DFT results

The (001) surface of Fe2Pd6Ag in C2/m (7.6 Å film) was studied in DFT-LDA, where its work function Φ equals 4.46 eV.

the Zn4Ca3 (010) surface in Immm, orthorhombic (film thickness 6.6 Å) was studied in HSE (remark: doubtful), where its near-Fermi-level density of states (DOS, window half-width ≈ 0.2 eV) equals 0.576 states/eV per atom.

Within HSEsol, the MoTi3N2 (110) surface in C2/m, monoclinic (film thickness 11.3 Å) (remark: doubtful: it includes the strain energy of another functional's geometry) is found to have a surface energy σ of 2.80 J/m2.

Within HISS, the InNaSi2O6 pyroxene (001) surface (film thickness 10.3 Å) is found to have a valence band maximum below the vacuum level of 7.41 eV.

A neutral S-on-Se antisite (site 2 of 2) in In3Se2S in C2/m (36-atom cell) was studied in RS-DDH, where its calculated largest energy gap near the Fermi level equals 1.714 eV and its calculated ε(lowest unoccupied) − ε(highest occupied) equals 1.714 eV.

Within r²SCAN, the NiRhMg2Sb2 (010) surface in Ibam, orthorhombic (film thickness 18.6 Å) is found to have a mean nearest-neighbour (NN) spacing of 2.655 Å, a geometric slab thickness excluding atomic radii of 15.72 Å and a shortest interatomic contact of 2.596 Å.

Within GGA-PBEsol, S-site Ni in indium monosulfide in Pnnm, orthorhombic (site fraction 1/16) (remark: doubtful: it relaxed to a cell whose proportions differ from the given one's by over 8%) is found to have a substitution energy E_sub of 2.49 eV.

Within r2SCAN+SOC, In substituting for Si in Ba3Ga2Si2 in C2/m (1 in 10) (remark: doubtful: it includes the strain energy of another functional's geometry) is found to have a substitution energy E_sub of 0.18 eV.